Calculated properties

[PBEsol] antipolar Pbca phase of HfO₂ with 12.5% cation-site Sc and 6.25% anion-site F substitution, zero pressure, one Hf₂₈Sc₄O₆₀F₄ SQS (remark: not checked against measurements): ΔE vs. Pca2_1 = -12.9 meV per formula unit
[r²SCAN+rVV10] W_3 on TiN(111) with the next N plane completely substituted by F, most favorable adsorption geometry found, cluster unreacted with the surface (remark: this method missed its lab check; rests on an intact structure that is metastable against reacting with the surface; an idealized termination): energy gain per atom on clustering of isolated adatoms (positive if clustering is favorable) = 2.87 eV, single-atom removal energy, referenced to an isolated adatom on the surface = 4.76 eV, formation energy per atom relative to the bulk metal = 5.26 eV, binding energy per atom relative to free atoms (positive = bound) = 3.10 eV
[r²SCAN] amorphous Ga-Zn oxide (Ga:Zn = 1:1), Ga atom (neighbours O at 1.83, 1.86 and 1.89 Å; H at 1.58 Å; nearest metal Zn at 2.98 Å; 1.58 Å from the defect) at an O vacancy holding one H (charge -1; as H on metal; the missing O was bonded to 2 Ga and 1 Zn; nearest metals Ga at 1.9 Å, Zn at 1.9 Å, Ga at 2.4 Å, Zn at 3.2 Å and Ga at 3.3 Å) (remark: not checked against measurements; a learned potential made the glass; metals trap two of the electrons, and in HSE06 such forms are almost never as stable as charge +1; without the cell's charged background, about 0.2 eV higher per unit of positive charge; with the core hole its sign may differ): ΔEB(Ga 1s, initial state) with respect to the pristine-film Ga average = -0.11 eV, initial-state Ga 1s core-level binding energy shift relative to the same atom in the defect-free structure = 0.10 eV
[r²SCAN+rVV10] layered hexagonal (held flat) ZnO with Ca on 50% of the cation sites, stress-free, one quasi-random Zn24Ca24O48 cell: effective coordination number around Zn = 4.0, mean bond length at Zn sites = 2.035 angstrom, effective coordination number around Ca = 4.8, mean bond length at Ca sites = 2.265 angstrom, effective coordination number around O = 4.1, mean bond length at O sites = 2.134 angstrom
[RPBE//r²SCAN+rVV10] mixed OH- and H-terminated Ge(100)-(2×1), one of each on every dimer, OH all on one side of the dimer row, reaction O-H* + BCl3 → O-BCl2* + HCl (first ligand exchange), periodic surface cell, 1.28 nm² (remark: r2SCAN+rVV10 missed its lab check on barriers): surface reaction barrier from the adsorbed reactant, E_act = 0.96 eV, TS energy vs. separated reactants = 0.71 eV, energy barrier of the reverse surface reaction, from adsorbed products = 0.63 eV
[RPA+rSE@PBEsol//r²SCAN+rVV10] NH₃ adsorbate on a bare β-Si₃N₄(101̄0) slab, not dissociated, surface concentration 0.76E14 cm-2 (remark: not checked against measurements): ΔE_ads (negative means binding) = -2.07 eV
[LAK on r²SCAN geometries] amorphous In-Zn-O with In:Zn = 1:3, O atom (bonded to 3 In and 1 Zn; 2.96 Å from the defect) at an O vacancy holding one H (charge +1; as H on metal; the missing O was bonded to 2 In and 2 Zn; nearest metals In at 2.1 Å, Zn at 2.2 Å, In at 2.5 Å, Zn at 2.7 Å and Zn at 2.7 Å) (remark: such values missed their lab check; a learned potential made the glass): oxygen-17 quadrupolar coupling C_Q = 2.40 MHz
[HSE06 on r²SCAN geometries] amorphous In₂O₃, O atom (bonded to 4 In; 2.79 Å from the defect) at an O vacancy holding two H (charge 0; as two H on metals; the missing O was bonded to 4 In; nearest metals In at 2.1 Å, In at 2.4 Å, In at 2.7 Å, In at 2.8 Å and In at 3.5 Å) (remark: such values missed their lab check; a learned potential made the glass; includes a lasting rearrangement of the glass; the sign means little, as η is near 1): oxygen-17 quadrupolar coupling C_Q = 2.95 MHz